Compound	Space group	Method	ρ [g cm⁻³]	⟨dNN⟩ [Å]	Unit-cell edge length a [Å]	Unit-cell edge length c [Å]	Average distance from the Co site to its 14 nearest neighbors [Å]
CoNi₃GeSi	P3m1, #156	PBEsol	8.506	2.320	3.901	4.974	2.558